Computed values

tetragonal molybdenum disilicide in I4/mmm, chemical (antisite) disorder, S = 0.76, where S = 1 is full order and S = 0 a random alloy, magnetic moments started ferromagnetic | DFT (PBEsol) (remark: relaxed without spin) | minimum Mo–Mo nearest-neighbor distance: 2.47 Å | smallest separation between any molybdenum atom and its nearest silicon neighbour: 2.32 Å | minimum Si–Si nearest-neighbor distance: 2.30 Å